DFT results

Q: What does r2SCAN give for the cubic Hg3Zr(111) surface (Pm-3m) (remark: on (111), with the saddle 0.29 eV below the gas)?
A: The barrier to splitting gaseous H2O in r2SCAN is 0.00 eV.

Q: What does r2SCAN give for the (114) surface of Fe3Ni12Ge (P4/mmm) (remark: on (114), O next to Fe, H to Fe and Ni)?
A: The barrier to splitting gaseous H2O in r2SCAN is 0.35 eV, the barrier to splitting adsorbed H2O in r2SCAN is 0.85 eV and the transition-state energy for splitting H2O in r2SCAN is 0.352 eV.

Q: What does r2SCAN give for the L12 Co3Ti(111) surface (remark: on (111), with the saddle 0.59 eV below the gas)?
A: The barrier to splitting gaseous H2O in r2SCAN is 0.00 eV.

Task: estimate the r2SCAN result for the (51-1) surface of Ag8GaAl2 (C2/m) (remark: on (51−1), O next to Al, H to Ag and Al).
Answer: barrier to splitting gaseous H2O in r2SCAN 0.39 eV, barrier to splitting adsorbed H2O in r2SCAN 0.84 eV, transition-state energy for splitting H2O in r2SCAN 0.39 eV and energy of H2O's fragments side by side in r2SCAN -0.54 eV

Q: What does r2SCAN give for the hexagonal Al3Cu2Sr(0001) surface (P6/mmm) (remark: on the SrCu2 side of (0001), with the saddle 0.18 eV below the gas)?
A: The barrier to splitting gaseous H2O in r2SCAN is 0.00 eV.

Task: estimate the r2SCAN result for the (010) surface of ThNi2In (Pmma) (remark: on the ThNi side of (010), with the saddle 0.79 eV below the gas).
Answer: barrier to splitting gaseous H2O in r2SCAN 0.00 eV

Task: estimate the r2SCAN result for the (111) surface of ZrNi4Pd (F-43m) (remark: on the Pd side of (111), with the saddle 0.32 eV below the gas).
Answer: barrier to splitting gaseous H2O in r2SCAN 0.00 eV

Q: What does r2SCAN give for the rhombohedral Al2AgY(0001) surface (R-3m) (remark: on the YAg2 side of (0001), with the saddle 0.28 eV below the gas)?
A: The barrier to splitting gaseous H2O in r2SCAN is 0.00 eV.